rhombohedral ordered ZnSe0.25S0.75 (R3m) by HSE06 => theoretical lowest direct bandgap 2.78 eV
orthorhombic Sn3Os2 (Pbcn) by r²SCAN => magnetization M 0.00 Bohr magnetons per atom
tetragonal CoFe6Si (P4/mmm) by revTPSS => formation energy -0.19 eV atom⁻¹
rhombohedral Ag4BaGe2 (R-3m), spin-orbit: if heavy by anisotropic Eliashberg theory in r2SCAN => superconducting transition temperature from anisotropic Eliashberg theory in r2SCAN, including any correction for spin-orbit coupling 1.8 K
trigonal Cr5Ba5O14 (P-3m1) by r2SCAN+U => modulus of rigidity (G) 55 GPa, E-modulus 141 GPa
orthorhombic Rh5Fe2Ge (Pbam) by Meep, on r2SCAN => wire-grid polarisation extinction ratio for 365 nm light 32.6 dB, WGP transmission T (λ = 365 nm) 69 %
monoclinic Bi3La4Se (P2/c) by r2SCAN+rVV10 => formation energy -1.53 eV atom⁻¹
orthorhombic MoP2 (Cmc21) by r²SCAN => r2SCAN resistivity of a square wire of width 8 nm at 300 K 67.0 μΩ cm
A-site-ordered perovskite Fe4Cu3NdO12, temperature: 900 by Boltzmann equation in r2SCAN+U => average frequency-normalised phonon broadening at 900 K from r2SCAN+U Boltzmann transport calculations 5.30 %
triclinic Nb2S9 (P-1) by r2SCAN+rVV10 => density ρ 3.20 g/cc, formation energy with respect to competing phases 26 meV atom⁻¹, cohesive energy Ec 4.43 eV atom⁻¹
monoclinic WSc2C2 (C2/c) by r²SCAN => formation energy -0.57 eV atom⁻¹
orthorhombic Hg5IrY6 (Immm) by r²SCAN => K0 80 GPa
Ta2Nb2C3 (C2/m), (101) surface by r²SCAN => vacuum work function 3.78 eV
CuNiMnO4 (P4322) by r2SCAN+U => theoretical Kane energy parameter of the lowest vertical band-to-band transition 0.12 eV, theoretical offset of the absorption edge above Eg 0.15 eV, birefringence value (Δn) at λ = 589 nm 0.306, 589 nm refractive index 2.89
triclinic ordered CuIn0.5Ga0.5Se0.5S1.5 (P1) by r²SCAN => volume 20.6 Å³/atom
rhombohedral CrF3 (R-3c) by r2SCAN, quasi-harmonic to first order => average linear CTE at 300 K (r2SCAN) 18.1 ppm/°C, thermodynamic Gruneisen parameter γth at T = 300 K from the r2SCAN meta-GGA 0.63, (∂P/∂T)_V at 300 K (r2SCAN) 1.73 MPa/K
Sc2HfN3 (P-3m1) by Ziman's formula (on r2SCAN's electron-phonon coupling, with PBEsol's spin-orbit correction) => r2SCAN phonon-limited temperature coefficient of resistivity α at 300 K with any correction for spin-orbit coupling 0.493 % per K
tetragonal AuPd (I41/amd) by phonons alone in r2SCAN, at 300 K => r2SCAN electron mean free path at 300 K 55.9 nm
rhombohedral PbCa3Se4 (R-3m) by r²SCAN => magnetization M 0.00 Bohr magnetons per atom
rhombohedral CaGe3Se4 (R3m) by HSEsol => volume 23.6 Å³/atom
orthorhombic ZnHf2N (Cmcm) by Eliashberg theory (on r2SCAN's linear response, with PBEsol's spin-orbit correction) => Sommerfeld constant from r2SCAN with any spin-orbit coupling correction included 6.42 mJ/(mol K²), superconducting transition temperature from anisotropic Eliashberg theory in r2SCAN, including any correction for spin-orbit coupling 2.9 K, electron-phonon coupling constant 0.61, superconducting critical temperature Tc (isotropic Migdal–Eliashberg, r2SCAN, with any spin–orbit coupling correction) 2.4 K, spread of the SC gap Δ(k) over the FS (r2SCAN, incl. any SOC correction) 65 %, London magnetic penetration depth of the defect-free crystal (r2SCAN plus any SOC correction) 74 nm
MgSb2O6 (P42/mnm), temperature: 300, mass of: Mg, mass: 121.8 by Boltzmann equation in the hybrid HSE06, with Mg's mass set to 121.8 => coherence fraction κC/κL at 300 K (HSE06 phonon BTE, one element's mass changed) 1.00 %, Γ_4ph/Γ_total of heat-carrying modes (300 K, BTE, HSE06, modified mass for one element) 4.0 %, phonon mean free path at 50% cumulative lattice thermal conductivity at 300 K (BTE, HSE06, one element's mass changed) 108.9 nm, κ_lat(300 K) along the a axis from the BTE with HSE06 force constants and mass substitution on one element 24.42 W/m-K, b-axis lattice thermal conductivity κ_lat at 300 K with mass substitution on one element (HSE06, phonon BTE) 24.42 W/m-K, c-axis lattice thermal conductivity κl at T = 300 K from Boltzmann transport with the HSE06 hybrid functional and a modified mass for one element 26.47 W/m-K
ThNiSi2 (Cmcm) by Ziman's formula (on r2SCAN's electron-phonon coupling, with PBEsol's spin-orbit correction) => r2SCAN phonon-limited temperature coefficient of resistivity α at 300 K with any correction for spin-orbit coupling 0.385 % per K
rhombohedral GaRh3Sr2 (R-3m) by r²SCAN => magnetization M 0.00 Bohr magnetons per atom